optB88-vdW//r²SCAN+rVV10 run on methylated amorphous SiO2 (a model of SiOCH), with 2.8 Si-CH3 and 1.4 OH per nm², carrying the product of O-H* + Mo(NtBu)2(NMe2)2 → O-Mo(NtBu)2(NMe2)* + HNMe2, H2 adsorbed, 1.45 nm² cell (remark: not checked against measurements; one patch of a glass that a learned potential made; the reference surface relaxed to a lower form; the slab may have a lower form) finished: adsorption energy of the intact molecule, negative when bound = -0.08 eV
r²SCAN+rVV10 run on bare Ru(0001), HfI4 adsorbed on a full inhibitor layer of pyridine (bound by pyridine → pyridine*; 2.5 per nm²), 1.57 nm² cell (remark: not checked against measurements) finished: adsorption energy of the intact molecule, negative when bound = -0.72 eV
optB88-vdW//r²SCAN+rVV10 run on bare Cu(111), tetrakis(dimethylamido)zirconium adsorbed on a full inhibitor layer of acetylacetone (enol) (bound by Hacac → C5H7O2* + ½ H2; 2.7 per nm²), less one molecule per cell,, 1.48 nm² cell (remark: not checked against measurements; the inhibitors move aside, over an unknown barrier) finished: adsorption energy of the intact molecule, negative when bound = -0.96 eV
HSE06-D3(BJ)//r²SCAN+rVV10 run on amorphous Al2O3 surface bearing 7.2 OH groups per nm², MoO2Cl2 adsorbed on a full inhibitor layer of CF3COOH (bound by CF3COOH + OH* → C2O2F3* + H2O; 3.6 per nm²), less one molecule per cell,, 1.11 nm² cell (remark: not checked against measurements; one patch of a glass that a learned potential made; the slab has a lower form) finished: adsorption energy of the intact molecule, negative when bound = -1.19 eV
rev-vdW-DF2//r²SCAN+rVV10 run on amorphous Si3N4 film surface with NH2 and NH site densities of 4.3 and 4.3 nm⁻², respectively, dimethylbis(methylcyclopentadienyl)hafnium adsorbed on a full inhibitor layer of acetylacetone (enol) (bound by Hacac + NH2* → C5H7O2* + NH3; 3.4 per nm²), less one molecule per cell,, 1.16 nm² cell (remark: not checked against measurements; one patch of a glass that a learned potential made; the slab has a lower form) finished: adsorption energy of the intact molecule, negative when bound = -0.81 eV
optB88-vdW//r²SCAN+rVV10 run on amorphous HfO2 surface bearing 6.7 OH groups per nm², tricarbonyl(trimethylenemethane)ruthenium adsorbed on a full inhibitor layer of butylphosphonic acid (bound by BuPO3H2 + OH* → PC4H10O3* + H2O; 3.3 per nm²), 1.19 nm² cell (remark: not checked against measurements; one patch of a glass that a learned potential made) finished: adsorption energy of the intact molecule, negative when bound = -0.77 eV
r²SCAN+rVV10 run on bare TiN(100) surface, tetrakis(dimethylamido)molybdenum adsorbed on a full inhibitor layer of acetylacetone (enol) (bound by Hacac → C5H7O2* + ½ H2; 3.4 per nm²), less one molecule per cell,, 1.78 nm² cell (remark: not checked against measurements) finished: adsorption energy of the intact molecule, negative when bound = -0.69 eV
optB88-vdW//r²SCAN+rVV10 run on clean Mo(110), Mo(CO)6 adsorbed on a full inhibitor layer of C6H6 (bound by C6H6 → C6H5* + ½ H2; 2.6 per nm²), 1.54 nm² cell (remark: not checked against measurements; it binds more strongly between the inhibitors) finished: adsorption energy of the intact molecule, negative when bound = -0.63 eV
rev-vdW-DF2//r²SCAN+rVV10 run on clean W(110), dichlorobis(cyclopentadienyl)hafnium adsorbed on a full inhibitor layer of (dimethylamino)trimethylsilane (bound by SiMe3(NMe2) → SiC5H14N* + ½ H2; 2.0 per nm²), 1.48 nm² cell (remark: not checked against measurements) finished: adsorption energy of the intact molecule, negative when bound = -0.50 eV
r²SCAN+rVV10 run on H-terminated Si(100)-(2×1), one H per surface dimer atom, HfCl4 adsorbed on a full inhibitor layer of butylphosphonic acid (bound by BuPO3H2 + H* → PC4H10O3* + H2; 5.1 per nm²), less one molecule per cell,, 1.18 nm² cell (remark: not checked against measurements) finished: adsorption energy of the intact molecule, negative when bound = -1.07 eV